DFT results

formula  space group  system  experiment  theory  result
orthorhombic WSc2O6  P212121  -  -  DFT-r2SCAN  calculated density 5.81 g cm⁻³; signed distance to the hull of all other phases (positive above) 6 meV atom⁻¹; E_coh per atom 6.88 eV atom⁻¹
tetragonal YSbTe  P4/nmm  -  -  rev-vdW-DF2  total magnetic moment per atom 0.00 Bohr magnetons per atom
NaAlH4  I41/a  (001) surface  -  DFT-r2SCAN  VBM depth below vacuum 6.78 eV
trigonal AlCsSbI7  P3m1  -  -  r2SCAN+rVV10  total magnetic moment per atom 0.00 Bohr magnetons per atom
BiPO4  P3221  -  density = 5.534 g/cm³ (ximengite, X-ray)  DFT-r2SCAN  calculated density 5.51 g cm⁻³; signed distance to the hull of all other phases (positive above) 10 meV atom⁻¹; E_coh per atom 4.92 eV atom⁻¹
orthorhombic AuNaBr2  Pmmn  -  -  DFT-HSE06  calculated energy band gap 3.75 eV
cubic LiRbGeF6  F-43m  -  -  DFT-r2SCAN  low-frequency dielectric constant 8.8
PbLuInS4  Pnma  -  -  DFT-r2SCAN  optical permittivity ε_opt 8.20; frequency of the softest optical mode at the Brillouin-zone center 20 cm⁻¹; top of the phonon spectrum at Γ with the LO–TO correction applied 341 cm⁻¹; average frequency ω_avg of the polar lattice vibrations 39 cm⁻¹
rhombohedral Rb2SbSiF9  R3m  -  -  DFT-HSE06  calculated energy band gap 7.00 eV
monoclinic aluminum tantalate  P2/c  -  AlTaO4 (alumotantite, Pbcn): density = 7.47 g/cm³  DFT-r2SCAN  calculated density 7.50 g cm⁻³; signed distance to the hull of all other phases (positive above) 8 meV atom⁻¹; E_coh per atom 7.02 eV atom⁻¹
Cu3Au-type Pb3Na  -  -  -  DFT-r2SCAN  formation energy -0.16 eV atom⁻¹
orthorhombic HfCuKSe3  Cmcm  -  -  r2SCAN+rVV10  cell volume per atom 23.4 A^3/atom